Formula	System	Theory	Remark	Result
a-In–Ga–Zn–O with cation ratio In:Ga:Zn = 4:2:3	O atom (neighbours Ga at 1.85 Å (which has 4 O), Zn at 1.91 Å (4 O), In at 2.14 Å (5 O)), defect-free, quenched sample 3, 1 eV broadening, energy scale calibrated to ZnO's measured peak	r²SCAN with half a core hole	not checked against measurements; a learned potential made the glass	peak absorption cross section at the oxygen K edge (1st peak out of 3) 0.94 Mb; oxygen K-edge photoabsorption cross section at peak 2 of 3 0.96 Mb; O K-edge NEXAFS cross section at the 3rd of 3 maxima 0.88 Mb
amorphous InGaZnO4 (cooled at 3 K/ps)	O atom (neighbours Ga at 1.80 Å (which has 4 O), Zn at 1.94 Å (4 O), Zn at 1.95 Å (4 O)), defect-free, quenched sample 1, 1 eV broadening, energy scale calibrated to ZnO's measured peak	r²SCAN with half a core hole	not checked against measurements; a learned potential made the glass	peak absorption cross section at the oxygen K edge (1st peak out of 2) 1.15 Mb; oxygen K-edge photoabsorption cross section at peak 2 of 2 0.47 Mb
a-In–Ga–Zn–O with cation ratio In:Ga:Zn = 2:1:1	O atom (neighbours Zn at 2.04 Å (which has 4 O), In at 2.18 Å (5 O), In at 2.20 Å (5 O), In at 2.25 Å (6 O)), defect-free, quenched sample 3, 1 eV broadening, energy scale calibrated to ZnO's measured peak	LAK with a full core hole on r²SCAN geometries	not checked against measurements; a learned potential made the glass	peak absorption cross section at the oxygen K edge (1st peak out of 3) 1.14 Mb; oxygen K-edge photoabsorption cross section at peak 2 of 3 0.65 Mb; O K-edge NEXAFS cross section at the 3rd of 3 maxima 0.37 Mb
a-In–Ga–Zn–O with cation ratio In:Ga:Zn = 2:1:2	O atom (neighbours Ga at 1.86 Å (which has 5 O), Ga at 1.91 Å (5 O), In at 2.15 Å (5 O)), defect-free, quenched sample 1, 1 eV broadening, energy scale calibrated to ZnO's measured peak	LAK with a full core hole on r²SCAN geometries	not checked against measurements; a learned potential made the glass	peak absorption cross section at the oxygen K edge (1st peak out of 3) 1.07 Mb; oxygen K-edge photoabsorption cross section at peak 2 of 3 0.82 Mb; O K-edge NEXAFS cross section at the 3rd of 3 maxima 0.73 Mb
amorphous In-Ga-Zn oxide (In:Ga:Zn = 3:1:2)	O atom (neighbours Ga at 1.96 Å (which has 5 O), In at 2.04 Å (5 O), In at 2.20 Å (5 O), In at 2.24 Å (6 O)), defect-free, quenched sample 4, rearranged to a lower form, 1 eV broadening, energy scale calibrated to ZnO's measured peak	r²SCAN with half a core hole	not checked against measurements; a learned potential made the glass	peak absorption cross section at the oxygen K edge (1st peak out of 4) 0.87 Mb; oxygen K-edge photoabsorption cross section at peak 2 of 4 0.99 Mb; O K-edge NEXAFS cross section at the 3rd of 4 maxima 0.91 Mb; O K-edge absorption cross section at the 4th of 4 peaks 0.79 Mb
a-In–Ga–Zn–O with cation ratio In:Ga:Zn = 5:1:3	O atom (neighbours Ga at 1.84 Å (which has 4 O), Zn at 2.00 Å (4 O), In at 2.20 Å (6 O), In at 2.44 Å (6 O)), defect-free, quenched sample 2, 1 eV broadening, energy scale calibrated to ZnO's measured peak	LAK with a full core hole on r²SCAN geometries	not checked against measurements; a learned potential made the glass	peak absorption cross section at the oxygen K edge (1st peak out of 3) 1.11 Mb; oxygen K-edge photoabsorption cross section at peak 2 of 3 0.88 Mb; O K-edge NEXAFS cross section at the 3rd of 3 maxima 0.32 Mb
amorphous In-Ga-Zn oxide (In:Ga:Zn = 1:3:6)	O atom (neighbours Ga at 1.84 Å (which has 4 O), Zn at 1.93 Å (4 O), Zn at 1.97 Å (4 O), Zn at 2.39 Å (5 O)), defect-free, quenched sample 1, 1 eV broadening, energy scale calibrated to ZnO's measured peak	r²SCAN with a full core hole	not checked against measurements; a learned potential made the glass	peak absorption cross section at the oxygen K edge (1st peak out of 2) 1.26 Mb; oxygen K-edge photoabsorption cross section at peak 2 of 2 0.82 Mb
amorphous In-Zn oxide (In:Zn = 1:3)	O atom (of a hydroxyl; neighbours Zn at 1.98 Å (which has 4 O), In at 2.28 Å (5 O); H at 0.987 Å; 0.99 Å from the defect) at interstitial H (charge +1; as a hydroxyl; nearest metals Zn at 2.3 Å, In at 2.7 Å, Zn at 2.7 Å, Zn at 2.8 Å and In at 2.8 Å), 1 eV broadening, energy scale calibrated to ZnO's measured peak	r²SCAN with half a core hole	not checked against measurements; a learned potential made the glass	peak absorption cross section at the oxygen K edge (1st peak out of 2) 0.66 Mb; oxygen K-edge photoabsorption cross section at peak 2 of 2 1.23 Mb
amorphous In-Ga-Zn oxide (In:Ga:Zn = 1:1:4)	O atom (neighbours Zn at 1.90 Å (which has 4 O), Zn at 1.95 Å (4 O), Zn at 2.03 Å (4 O), Zn at 2.07 Å (4 O)), defect-free, quenched sample 2, 1 eV broadening, energy scale calibrated to ZnO's measured peak	r²SCAN with half a core hole	not checked against measurements; a learned potential made the glass	peak absorption cross section at the oxygen K edge (1st peak out of 4) 1.01 Mb; oxygen K-edge photoabsorption cross section at peak 2 of 4 1.04 Mb; O K-edge NEXAFS cross section at the 3rd of 4 maxima 0.64 Mb; O K-edge absorption cross section at the 4th of 4 peaks 0.69 Mb
a-In–Ga–Zn–O with cation ratio In:Ga:Zn = 10:1:1	O atom (neighbours In at 2.15 Å (which has 6 O), In at 2.22 Å (6 O), In at 2.26 Å (6 O), In at 2.34 Å (5 O); 3.87 Å from the defect) at an O vacancy (charge +2; the missing O was bonded to 3 In and 1 Zn; nearest metals In at 2.5 Å, In at 2.5 Å, In at 2.6 Å, Zn at 2.7 Å and In at 3.3 Å), 1 eV broadening, energy scale calibrated to ZnO's measured peak	r²SCAN with half a core hole	not checked against measurements; a learned potential made the glass	peak absorption cross section at the oxygen K edge (1st peak out of 3) 1.34 Mb; oxygen K-edge photoabsorption cross section at peak 2 of 3 0.99 Mb; O K-edge NEXAFS cross section at the 3rd of 3 maxima 0.40 Mb
non-crystalline Ga2O3	O atom (neighbours Ga at 1.85 Å (which has 4 O), Ga at 1.97 Å (5 O), Ga at 2.13 Å (6 O)), defect-free, quenched sample 3, 1 eV broadening, energy scale calibrated to ZnO's measured peak	LAK with a full core hole on r²SCAN geometries	not checked against measurements; a learned potential made the glass	peak absorption cross section at the oxygen K edge (1st peak out of 2) 1.51 Mb; oxygen K-edge photoabsorption cross section at peak 2 of 2 0.79 Mb
amorphous oxide of In and Zn in the atomic ratio 1:1	O atom (neighbours Zn at 2.00 Å (which has 4 O), Zn at 2.01 Å (4 O), In at 2.09 Å (5 O), In at 2.25 Å (6 O)), defect-free, quenched sample 4, 1 eV broadening, energy scale calibrated to ZnO's measured peak	r²SCAN with a full core hole	not checked against measurements; a learned potential made the glass	peak absorption cross section at the oxygen K edge (1st peak out of 2) 1.00 Mb; oxygen K-edge photoabsorption cross section at peak 2 of 2 0.90 Mb
non-crystalline In2O3	O atom (of a hydroxyl; neighbours In at 2.16 Å (which has 5 O), In at 2.33 Å (5 O), In at 2.34 Å (6 O); H at 0.967 Å; 0.97 Å from the defect) at interstitial H (charge +1; as a hydroxyl; nearest metals In at 2.7 Å, In at 2.7 Å, In at 2.7 Å, In at 2.8 Å and In at 2.9 Å), 1 eV broadening, energy scale calibrated to ZnO's measured peak	LAK with a full core hole on r²SCAN geometries	not checked against measurements; a learned potential made the glass	peak absorption cross section at the oxygen K edge (1st peak out of 3) 1.30 Mb; oxygen K-edge photoabsorption cross section at peak 2 of 3 0.91 Mb; O K-edge NEXAFS cross section at the 3rd of 3 maxima 0.43 Mb
a-In–Ga–Zn–O with cation ratio In:Ga:Zn = 3:1:1	O atom (neighbours In at 2.08 Å (which has 6 O), In at 2.17 Å (5 O), In at 2.18 Å (4 O); 2.82 Å from the defect) at an O vacancy (charge 0; the missing O was bonded to 3 In; nearest metals In at 1.9 Å, In at 1.9 Å, In at 2.0 Å, Ga at 3.5 Å and In at 3.8 Å), 1 eV broadening, energy scale calibrated to ZnO's measured peak	r²SCAN with a full core hole	not checked against measurements; a learned potential made the glass	peak absorption cross section at the oxygen K edge (1st peak out of 4) 0.91 Mb; oxygen K-edge photoabsorption cross section at peak 2 of 4 0.74 Mb; O K-edge NEXAFS cross section at the 3rd of 4 maxima 0.50 Mb; O K-edge absorption cross section at the 4th of 4 peaks 0.40 Mb
amorphous In-Ga-Zn oxide (In:Ga:Zn = 1:1:2)	O atom (neighbours Ga at 1.84 Å (which has 4 O), Zn at 1.91 Å (4 O), In at 2.12 Å (5 O)), defect-free, quenched sample 3, 1 eV broadening, energy scale calibrated to ZnO's measured peak	LAK with a full core hole on r²SCAN geometries	not checked against measurements; a learned potential made the glass	peak absorption cross section at the oxygen K edge (1st peak out of 2) 0.85 Mb; oxygen K-edge photoabsorption cross section at peak 2 of 2 1.04 Mb
amorphous oxide of In and Ga in the atomic ratio 3:1	O atom (neighbours Ga at 1.90 Å (which has 4 O), In at 2.13 Å (6 O), In at 2.13 Å (5 O), In at 2.49 Å (6 O)), defect-free, quenched sample 2, 1 eV broadening, energy scale calibrated to ZnO's measured peak	LAK with a full core hole on r²SCAN geometries	not checked against measurements; a learned potential made the glass	peak absorption cross section at the oxygen K edge (1st peak out of 2) 1.21 Mb; oxygen K-edge photoabsorption cross section at peak 2 of 2 0.91 Mb